DFT results

r²SCAN+U with the gap of HSE06, with independent particles run on As1 Cd1 Cu1 H1 O5 in Pnma, No. 62 finished: extinction coefficient k of the film at 248 nm = 0.28, thin-film refractive index (n) at λ = 248 nm = 2.20
r²SCAN, with independent particles run on Cl12 N1 Sc7 in R3̄, No. 148 finished: extinction coefficient k of the film at 248 nm = 0.17, thin-film refractive index (n) at λ = 248 nm = 2.15
r²SCAN+U with the gap of HSE06, with independent particles run on barium iron oxide BaFe₂O₄ in Cmc2₁, No. 36 finished: extinction coefficient k of the film at 248 nm = 0.66, thin-film refractive index (n) at λ = 248 nm = 2.88
r²SCAN with the gap of HSE06, with independent particles run on gadolinium zirconium oxide Gd₂ZrO₅ in Pnma, No. 62 finished: extinction coefficient k of the film at 248 nm = 0.00, thin-film refractive index (n) at λ = 248 nm = 2.27
r²SCAN, with independent particles run on vanadium aluminum germanide V₆AlGe in P4/mmm, No. 123 finished: extinction coefficient k of the film at 248 nm = 2.64, thin-film refractive index (n) at λ = 248 nm = 1.72
r²SCAN with the gap of HSE06, with independent particles run on rock-salt PbS finished: extinction coefficient k of the film at 248 nm = 2.84, thin-film refractive index (n) at λ = 248 nm = 1.42
r²SCAN, with independent particles run on Ca3ZnSi2 in Pnma finished: extinction coefficient k of the film at 248 nm = 1.97, thin-film refractive index (n) at λ = 248 nm = 1.60
r²SCAN+rVV10, with independent particles run on titanium niobium carbide TiNb₂C₃ in P3̄m1, No. 164 finished: extinction coefficient k of the film at 248 nm = 2.36, thin-film refractive index (n) at λ = 248 nm = 2.45
r²SCAN, with independent particles run on Ca-Rh-Bi compound Ca₂Rh₃Bi₅ in Cmc2₁, No. 36 finished: extinction coefficient k of the film at 248 nm = 2.44, thin-film refractive index (n) at λ = 248 nm = 1.84
r²SCAN, with independent particles run on strontium iridium tin hydride SrIrSnH₂ in P6₃/mmc, No. 194 finished: extinction coefficient k of the film at 248 nm = 1.67, thin-film refractive index (n) at λ = 248 nm = 1.82
r²SCAN+rVV10, with independent particles run on As1 C1 Zr2 in P6₃/mmc, No. 194 finished: extinction coefficient k of the film at 248 nm = 2.08, thin-film refractive index (n) at λ = 248 nm = 2.22
r²SCAN, with independent particles run on palladium germanide Pd₁₃Ge₂ in P1̄, No. 2 finished: extinction coefficient k of the film at 248 nm = 1.85, thin-film refractive index (n) at λ = 248 nm = 1.53
r²SCAN, with independent particles run on hafnium zinc nitride Hf₂ZnN in P6₃/mmc, No. 194 finished: extinction coefficient k of the film at 248 nm = 1.43, thin-film refractive index (n) at λ = 248 nm = 1.65
r²SCAN, with independent particles run on La4ZrN5 in C2/m finished: extinction coefficient k of the film at 248 nm = 1.27, thin-film refractive index (n) at λ = 248 nm = 2.83
r²SCAN with the gap of HSE06, with independent particles run on aluminum vanadium oxide Al₂VO₅ in Cmcm, No. 63 finished: extinction coefficient k of the film at 248 nm = 0.22, thin-film refractive index (n) at λ = 248 nm = 2.40
r²SCAN+U with the gap of HSE06, with independent particles run on FeTi2(PO4)3 in R-3c finished: extinction coefficient k of the film at 248 nm = 0.61, thin-film refractive index (n) at λ = 248 nm = 2.08
r²SCAN+U with the gap of HSE06, with independent particles run on inverse spinel NiFe2O4 in Imma finished: extinction coefficient k of the film at 248 nm = 1.29, thin-film refractive index (n) at λ = 248 nm = 2.44
r²SCAN, with independent particles run on calcium hafnium nitride CaHf₃N₄ in P6₃/mmc, No. 194 finished: extinction coefficient k of the film at 248 nm = 0.87, thin-film refractive index (n) at λ = 248 nm = 2.47
r²SCAN, with independent particles run on Pr4Ni2InB6 in R-3m finished: extinction coefficient k of the film at 248 nm = 2.24, thin-film refractive index (n) at λ = 248 nm = 1.97
r²SCAN+U with the gap of HSE06, with independent particles run on F2 Fe1 Nb1 Ni1 O4 in Pm, No. 6 finished: extinction coefficient k of the film at 248 nm = 0.76, thin-film refractive index (n) at λ = 248 nm = 2.47
r²SCAN, with independent particles run on perovskite PbRuO₃ in Pnma, No. 62 finished: extinction coefficient k of the film at 248 nm = 1.26, thin-film refractive index (n) at λ = 248 nm = 2.60
r²SCAN, with independent particles run on Mg-Pt-Cu compound Mg₃PtCu₂ in P3̄m1, No. 164 finished: extinction coefficient k of the film at 248 nm = 1.79, thin-film refractive index (n) at λ = 248 nm = 1.05
r²SCAN+rVV10, with independent particles run on potassium mercury antimonide KHgSb in P6₃/mmc, No. 194 finished: extinction coefficient k of the film at 248 nm = 1.62, thin-film refractive index (n) at λ = 248 nm = 1.27
r²SCAN with the gap of HSE06, with independent particles run on Bi1 Mo1 O6 Sb1 in C2, No. 5 finished: extinction coefficient k of the film at 248 nm = 0.54, thin-film refractive index (n) at λ = 248 nm = 3.02
r²SCAN, with independent particles run on Sc-Pt-Sn compound ScPt₆Sn in Fm3̄m, No. 225 finished: extinction coefficient k of the film at 248 nm = 2.36, thin-film refractive index (n) at λ = 248 nm = 1.56
r²SCAN, with independent particles run on titanium vanadium nitride TiV₂N in P4/nmm, No. 129 finished: extinction coefficient k of the film at 248 nm = 2.62, thin-film refractive index (n) at λ = 248 nm = 1.74
r²SCAN, with independent particles run on zirconium nickel silicide ZrNi₆Si₆ in P6/mmm, No. 191 finished: extinction coefficient k of the film at 248 nm = 2.51, thin-film refractive index (n) at λ = 248 nm = 2.90
r²SCAN with the gap of HSE06, with independent particles run on magnesium manganese zirconium oxide MgMnZr₂O₆ in R3, No. 146 finished: extinction coefficient k of the film at 248 nm = 0.17, thin-film refractive index (n) at λ = 248 nm = 2.26
r²SCAN, with independent particles run on Hf-Ir-Zn compound HfIrZn in Cmcm, No. 63 finished: extinction coefficient k of the film at 248 nm = 2.40, thin-film refractive index (n) at λ = 248 nm = 2.34
r²SCAN+rVV10 with the gap of HSE06, with independent particles run on cubic CsPbF₃ finished: extinction coefficient k of the film at 248 nm = 0.27, thin-film refractive index (n) at λ = 248 nm = 2.01
r²SCAN, with independent particles run on scandium vanadium oxide Sc₆VO₁₂ in R3̄, No. 148 finished: extinction coefficient k of the film at 248 nm = 0.22, thin-film refractive index (n) at λ = 248 nm = 2.56
r²SCAN with the gap of HSE06, with independent particles run on nickel platinum fluoride NiPtF₆ in R3̄, No. 148 finished: extinction coefficient k of the film at 248 nm = 0.56, thin-film refractive index (n) at λ = 248 nm = 2.20